First-principles data

We ran PBE0-D3(BJ)//ωB97X-D3(BJ) on the association complex formed by TaI5 and AlH3 in the gas phase before they exchange ligands to yield TaHI4 and AlH2I (singlet spin state) (remark: not checked against measurements) and found that its 298 K enthalpy referenced to the isolated reactants is -45.3 kJ/mol.

We ran PBE0-D3(BJ)//ωB97X-D3(BJ) on the reactant complex (RC) for SiCl3(CH2CH2CH3) + Si(OOH)(OSiH3)3 → Si(OSiH3)3(OOSiCl2(CH2CH2CH3)) + HCl (gas phase) (singlet; second reactant: a molecular model of a hydroperoxide; surface modeled: silica) (remark: not checked against measurements) and found that its 298 K enthalpy referenced to the isolated reactants is -26.5 kJ/mol.

We ran PBE0-D3(BJ)//ωB97X-D3(BJ) on the product complex of the vapor-phase ligand redistribution MoO2Br2 + SiH(CH3)3 → MoH(O)2Br + SiBr(CH3)3 (singlet spin state) (remark: not checked against measurements) and found that its 298 K enthalpy referenced to the isolated reactants is -1.7 kJ/mol.

When an intermediate of the gas-phase ligand exchange Al(CH3CH(CH3)O)(CH3)2 + AlCl3 → Al(CH3)2Cl + Al(CH3CH(CH3)O)Cl2 (singlet, both breaking and forming bonds present) is calculated with PBE0-D3(BJ)//ωB97X-D3(BJ) (remark: not checked against measurements), the 298 K enthalpy referenced to the isolated reactants is -227.8 kJ/mol.

When the association complex formed by WOCl4 and AlH3 in the gas phase before they exchange ligands to yield WH(O)Cl3 and AlH2Cl (singlet spin state) is calculated with PW6B95-D3(BJ)//ωB97X-D3(BJ) (remark: not checked against measurements), the 298 K enthalpy referenced to the isolated reactants is -99.7 kJ/mol.

When the reactant complex of the gas-phase oxidative addition Ru(C6H6) + CH3OH → RuH(C6H6)(CH3O) (triplet) is calculated with PBE0-D3(BJ)//ωB97X-D3(BJ) (ωB97X-V for some structures) (remark: not checked against measurements), the 298 K enthalpy referenced to the isolated reactants is -56.3 kJ/mol.

When the reactant-side complex on the gas-phase pathway from C6H5NH2 + cyclo[OSiH2OSiH2] to C6H5NHSiH2OSiH2OH (singlet; second reactant: a molecular model of a siloxane ring of two Si; surface modeled: silica) is calculated with PW6B95-D3(BJ)//ωB97X-D3(BJ) (remark: not checked against measurements), the 298 K enthalpy referenced to the isolated reactants is -35.8 kJ/mol.

When the reactant complex of the gas-phase oxidative addition Ru(tmm)(CO)2 + N2H4 → Ru(NH2)2(tmm)(CO)2 (singlet; tmm: trimethylenemethane) is calculated with PBE0-D3(BJ)//ωB97X-D3(BJ) (remark: not checked against measurements), the 298 K enthalpy referenced to the isolated reactants is -128.2 kJ/mol.

When the reactant complex of the gas-phase protolysis WOCl4 + HCOOH → WO(HCOO)Cl3 + HCl (singlet) is calculated with PW6B95-D3(BJ)//ωB97X-D3(BJ) (remark: not checked against measurements), the 298 K enthalpy referenced to the isolated reactants is -65.2 kJ/mol.

We ran ωB97M-V//ωB97X-D3(BJ) on the product complex of the vapor-phase ligand redistribution MoCl5 + Al(CH3)3 → Mo(CH3)Cl4 + Al(CH3)2Cl (doublet state) (remark: not checked against measurements) and found that its 298 K enthalpy referenced to the isolated reactants is -173.6 kJ/mol.

When the product complex of the vapor-phase ligand redistribution Al(CH3)2Cl + Si2H6 → AlH(CH3)Cl + CH3SiH2SiH3 (singlet spin state) is calculated with PBE0-D3(BJ)//ωB97X-D3(BJ) (remark: not checked against measurements), the 298 K enthalpy referenced to the isolated reactants is -25.0 kJ/mol.

We ran PW6B95-D3(BJ)//ωB97X-D3(BJ) on the encounter complex of WCl5 and HN(CH3)2 in the gas-phase protolysis yielding W(N(CH3)2)Cl4 and HCl (doublet state) (remark: not checked against measurements; strong spin-orbit coupling is left out) and found that its 298 K enthalpy referenced to the isolated reactants is -126.8 kJ/mol.

We ran ωB97M-V//ωB97X-D3(BJ) on the product complex of the vapor-phase ligand redistribution MoF6 + AlI3 → MoF5I + AlFI2 (singlet spin state) (remark: not checked against measurements) and found that its 298 K enthalpy referenced to the isolated reactants is -65.7 kJ/mol.

When the gas-phase encounter complex of Si(OCH3)3(CH2CH2CH3) and Si(CH3)(OSiH3)3 leading to Si(CH3)(OCH3)2(CH2CH2CH3) and Si(OCH3)(OSiH3)3 (singlet; second reactant: a molecular model of a methyl; surface modeled: a low-k organosilicate) is calculated with PW6B95-D3(BJ)//ωB97X-D3(BJ) (remark: not checked against measurements), the 298 K enthalpy referenced to the isolated reactants is -34.3 kJ/mol.

We ran r²SCAN-D4//ωB97X-D3(BJ) on the reactant complex of the gas-phase ligand exchange MoH2Cp2 + Al(CH3)3 → MoH2(CH3)Cp + Al(CH3)2Cp (singlet spin state) (remark: not checked against measurements) and found that its 298 K enthalpy referenced to the isolated reactants is -69.7 kJ/mol.

When the reactant complex of the gas-phase ligand exchange Ti(N(CH3)2)4 + Al(CH3)3 → Ti(N(CH3)2)3(CH3) + Al(N(CH3)2)(CH3)2 (singlet spin state) is calculated with r²SCAN-D4//ωB97X-D3(BJ) (remark: not checked against measurements), the 298 K enthalpy referenced to the isolated reactants is -95.6 kJ/mol.